{"formula": "NaNbCl6", "sg": "P21/c", "case": "neutral Nb vacancy, Nb-rich", "xc": "r2SCAN+rVV10", "unrelaxed E_form [eV]": 14.13, "net magnetic moment change Δμ [μB]": 1}
{"formula": "monoclinic Mg3SeTe2", "sg": "#9", "case": "europium on the magnesium site (Eu(Mg)), site 4a at 0 0.07 0", "xc": "r2SCAN+rVV10 with HSE06 band edges", "unpaired electron count at charge +1": 6, "unpaired electron count at charge 0": 7}
{"formula": "monoclinic BaO9RbScSi3", "sg": "#14", "case": "potassium on the barium site (K(Ba)), in the growth that favours it most", "xc": "r2SCAN with HSE06 band edges", "remark": "further charges may be stable", "defect formation energy E^f for a mid-gap Fermi level [eV]": -0.79}
{"formula": "monoclinic Ba3I2Se4", "sg": "#15", "case": "(110) surface plane, I-terminated, with Se beneath", "xc": "r2SCAN+rVV10", "work function [eV]": 5.38}
{"formula": "CaGaO(BO3)", "sg": "Ccc2", "case": "Li on Ca's site", "xc": "r2SCAN with HSE06 band edges", "unpaired electron count at charge +1": 0.00, "unpaired electron count at charge 0": 1, "unpaired electron count at charge -1": 0.00}
{"formula": "AsGa", "case": "nitrogen-lithium pair (N(As)–Li(i))", "xc": "hybrid DFT (HSE06)", "remark": "the host may rearrange around N_As–Li_i(-1)", "E_bind for N(As)^0 + Li(i)^+1 + 2 e⁻ ⇌ (N(As)–Li(i))^-1 (positive if bound) [eV]": 0.10}
{"formula": "hexagonal MnSn", "sg": "#191", "case": "(0001) surface plane, Mn3Sn-terminated, with 2 Sn beneath", "xc": "DFT (r2SCAN)", "work function [eV]": 4.39}
{"formula": "orthorhombic AuCaLaPd", "sg": "#38", "case": "(100) surface plane, terminated by a half-occupied layer of CaPd, with LaAu beneath", "xc": "DFT (r2SCAN)", "work function [eV]": 2.87}
{"formula": "monoclinic Al9Rh2", "sg": "#14", "xc": "DFT (r2SCAN)", "formation energy [eV per atom]": -0.52}
{"formula": "orthorhombic CaCo2Ga3", "sg": "#63", "case": "(100) surface plane, terminated by a half-occupied layer of CaGa, with Ga beneath", "xc": "DFT (r2SCAN)", "vertical relaxation of surface calcium (negative towards the centre of the slab) [Å]": -0.32, "vertical relaxation of surface gallium (negative towards the centre of the slab) [Å]": -0.07}
{"formula": "trigonal As2O6Sr", "sg": "#162", "case": "hydrogen interstitial defect (H(i))", "xc": "hybrid DFT (HSE06)", "charge-state transition level (+1/-1) referenced to the VBM [eV]": 4.66, "charge-state transition level (+1/-1) under the CBM [eV]": 0.94}
{"formula": "InGa3N4", "sg": "P3m1", "case": "Mg on In's site", "xc": "r2SCAN with HSE06 band edges", "remark": "further charges may be stable", "unpaired electron count at charge 0": 1, "unpaired electron count at charge -1": 0.00}
{"formula": "orthorhombic Ba2Bi2Zn", "sg": "#72", "case": "small hole polaron", "xc": "r2SCAN+rVV10", "remark": "no self-trapped carrier was found", "self-trapping energy [eV]": 0.00}
{"formula": "monoclinic O2Te", "sg": "#15", "case": "tin on the tellurium site (Sn(Te))", "xc": "hybrid DFT (HSE06)", "remark": "further charges may be stable", "acceptor ionization energy (0/-1) [eV]": 1.94, "charge-state transition level (0/-1) under the CBM [eV]": 1.83, "charge-state transition level (-1/-2) referenced to the VBM [eV]": 2.48, "charge-state transition level (-1/-2) under the CBM [eV]": 1.29}
{"formula": "Si", "case": "tin-oxygen pair (Sn(Si)–O(i))", "xc": "hybrid DFT (HSE06)", "E_bind for Fermi energy at the valence band edge (positive if bound) [eV]": -0.13, "E_bind for Fermi energy at mid-gap (positive if bound) [eV]": -0.13, "E_bind for Fermi energy at the conduction band edge (positive if bound) [eV]": -0.13, "E_bind for neutral defects (positive if bound) [eV]": -0.13}
{"formula": "orthorhombic AgAuBa4O6", "sg": "#63", "case": "native oxygen interstitial (O(i)), in the growth that favours it most", "xc": "r2SCAN with HSE06 band edges", "remark": "further charges may be stable", "defect formation energy E^f for a mid-gap Fermi level [eV]": 0.87}